DFT results

Calculations on C on an interfacial Si site (coincidence interface, Si-terminated CoSi2(111) / Ru(0001)) (in place of silicon at 2.5 Å from the interface, solute coverage of one atom per 0.86 nm², 7 surface cells matched to 13, twisted by 5.2°, ruthenium under 2% and 2% strain) with r2SCAN meta-GGA (remark: not checked against measurements; an idealized interface, with no sites tried inside the Ru) yield an E_seg vs. substitutional solute in bulk CoSi2 (E_seg < 0: segregation favored) of -0.90 eV.
Calculations on Al substituting for Co at the coincidence interface of Si-terminated CoSi2(111) with N-terminated WC-type TaN(0001) (solute substitution for Co at a distance of 1.4 Å from the interface plane, one solute per 0.86 nm², 7:12 surface-cell coincidence, 10.9° rotation, strain on TaN -2.2% and -2.2%) with r2SCAN meta-GGA (remark: not checked against measurements; an idealized interface, with no sites tried inside the TaN; a lower structure may exist; the clean interface may be only metastable) yield an E_seg vs. substitutional solute in bulk CoSi2 (E_seg < 0: segregation favored) of -0.76 eV.
Calculations on Mg substituting for Si at the Σ11 (113)[1-10] symmetric tilt grain boundary in fluorite CoSi2 (substituting on the most compressed Si site, one solute atom per 0.94 nm²) with r2SCAN meta-GGA (remark: not checked against measurements) yield an E_seg vs. substitutional solute in bulk CoSi2 (E_seg < 0: segregation favored) of -0.33 eV.
With r2SCAN meta-GGA, we obtain for Si-site C at the coincidence heterointerface of CoSi2(111) (Si termination) with Si3N4(0001) (β phase) (Γ = 1/0.49 atoms/nm², 4:1 interface supercell, twisted by 0°, Si3N4 lattice strained -1.2% and -1.2%) (remark: not checked against measurements; an idealized interface, with no sites tried inside the Si3N4) an E_seg at the most stable segregation site, relative to a substitutional site in bulk CoSi2 (negative if bound) of -0.88 eV.
Calculations on S in place of Si at the coincidence phase boundary where Si-terminated CoSi2(111) meets Si-terminated 3C-SiC(111) (Γ = 1/1.10 atoms/nm², 9:13 interface supercell, twisted by 13.9°, SiC lattice strained 1.5% and 1.5%) with RPBE (remark: not checked against measurements; an idealized interface, with no sites tried inside the SiC) yield an E_seg at the most stable segregation site, relative to a substitutional site in bulk CoSi2 (negative if bound) of -1.14 eV.
With r2SCAN meta-GGA, we obtain for P substituting for Si at the coincidence interface of Si-terminated CoSi2(111) with Ti(0001) (one solute atom per 0.86 nm², matched at 7:12 surface cells, rotated by 10.9°, Ti strained by -2.2% and -2.2%) (remark: not checked against measurements; an idealized interface, with no sites tried inside the Ti; the partner has distorted; the host has moments that may be an artifact; the interface was relaxed in a higher electronic state) an E_seg at the most stable segregation site, relative to a substitutional site in bulk CoSi2 (negative if bound) of -0.72 eV.